Computed values

r2SCAN predicts that Ba2N2F [C2/c, No. 15] (300 K) (remark: metallic, and in good metals electrons carry most of the heat; the lattice part leaves out scattering by electrons, so may be too high) has a lattice thermal conductivity within one 100 nm grain (a) of 0.82 W/(m K), a lattice thermal conductivity within one 100 nm grain (b) of 1.7 W/(m K) and a lattice thermal conductivity within one 100 nm grain (c) of 1.9 W/(m K).
r2SCAN gives CuMnHfS4 [Imma, No. 74] (300 K) a lattice thermal conductivity within one 100 nm grain (a) of 2.7 W/(m K), a lattice thermal conductivity within one 100 nm grain (b) of 1.9 W/(m K) and a lattice thermal conductivity within one 100 nm grain (c) of 1.5 W/(m K).
r2SCAN predicts that NaCu2O2 [Pnma, No. 62] (300 K) has a lattice thermal conductivity within one 100 nm grain (a) of 4.6 W/(m K), a lattice thermal conductivity within one 100 nm grain (b) of 12 W/(m K) and a lattice thermal conductivity within one 100 nm grain (c) of 1.6 W/(m K).
r2SCAN gives Sc2S3 [C2/m, No. 12] (300 K) a lattice thermal conductivity within one 100 nm grain (a) of 3.9 W/(m K), a lattice thermal conductivity within one 100 nm grain (b) of 3.8 W/(m K) and a lattice thermal conductivity within one 100 nm grain (c) of 3.1 W/(m K).
r2SCAN gives ZnBeSe2 [P-4m2, No. 115] (300 K) a lattice thermal conductivity within one 100 nm grain (a) of 12 W/(m K), a lattice thermal conductivity within one 100 nm grain (b) of 12 W/(m K) and a lattice thermal conductivity within one 100 nm grain (c) of 7.8 W/(m K).
r2SCAN+U predicts that InMoO4 [P2_1/c, No. 14] (600 K) has a lattice thermal conductivity within one 100 nm grain (a) of 2.0 W/(m K), a lattice thermal conductivity within one 100 nm grain (b) of 3.0 W/(m K) and a lattice thermal conductivity within one 100 nm grain (c) of 2.6 W/(m K).
r2SCAN+U gives ZnNiFeF6 [P4_2nm, No. 102] (300 K) a lattice thermal conductivity within one 100 nm grain (a) of 5.3 W/(m K), a lattice thermal conductivity within one 100 nm grain (b) of 5.3 W/(m K) and a lattice thermal conductivity within one 100 nm grain (c) of 6.2 W/(m K).
r2SCAN+U gives CaNi(CO3)2 [R-3, No. 148] (600 K) a lattice thermal conductivity within one 100 nm grain (a) of 3.2 W/(m K), a lattice thermal conductivity within one 100 nm grain (b) of 3.2 W/(m K) and a lattice thermal conductivity within one 100 nm grain (c) of 2.4 W/(m K).
r2SCAN+U gives Ba3NiSn2O9 [P-3m1, No. 164] (600 K) a lattice thermal conductivity within one 100 nm grain (a) of 1.8 W/(m K), a lattice thermal conductivity within one 100 nm grain (b) of 1.8 W/(m K) and a lattice thermal conductivity within one 100 nm grain (c) of 1.6 W/(m K).
r2SCAN+U gives Mg7FeSi4O16 [P-1, No. 2] (300 K) a lattice thermal conductivity within one 100 nm grain (a) of 7.1 W/(m K), a lattice thermal conductivity within one 100 nm grain (b) of 6.7 W/(m K) and a lattice thermal conductivity within one 100 nm grain (c) of 3.3 W/(m K).
r2SCAN+rVV10 gives GeSiSe3 [C2/m, No. 12] (300 K) a lattice thermal conductivity within one 100 nm grain (a) of 2.4 W/(m K), a lattice thermal conductivity within one 100 nm grain (b) of 7.7 W/(m K) and a lattice thermal conductivity within one 100 nm grain (c) of 0.50 W/(m K).
r2SCAN predicts that Au3SbS3 [R3c, No. 161] (300 K) has a lattice thermal conductivity within one 100 nm grain (a) of 0.70 W/(m K), a lattice thermal conductivity within one 100 nm grain (b) of 0.70 W/(m K) and a lattice thermal conductivity within one 100 nm grain (c) of 1.0 W/(m K).
r2SCAN+U predicts that Mn3WO6 [R-3, No. 148] (300 K) has a lattice thermal conductivity within one 100 nm grain (a) of 1.9 W/(m K), a lattice thermal conductivity within one 100 nm grain (b) of 1.9 W/(m K) and a lattice thermal conductivity within one 100 nm grain (c) of 1.6 W/(m K).
r2SCAN+rVV10 gives GaAs [P4_2/mnm, No. 136] (600 K) a lattice thermal conductivity within one 100 nm grain (a) of 5.0 W/(m K), a lattice thermal conductivity within one 100 nm grain (b) of 5.0 W/(m K) and a lattice thermal conductivity within one 100 nm grain (c) of 7.6 W/(m K).
r2SCAN+rVV10 predicts that SrCaMgSbAs [Cmc2_1, No. 36] (600 K) has a lattice thermal conductivity within one 100 nm grain (a) of 1.5 W/(m K), a lattice thermal conductivity within one 100 nm grain (b) of 0.93 W/(m K) and a lattice thermal conductivity within one 100 nm grain (c) of 0.96 W/(m K).
r2SCAN+rVV10 gives BeIn2Se4 [I-42m, No. 121] (600 K) a lattice thermal conductivity within one 100 nm grain (a) of 1.8 W/(m K), a lattice thermal conductivity within one 100 nm grain (b) of 1.8 W/(m K) and a lattice thermal conductivity within one 100 nm grain (c) of 2.2 W/(m K).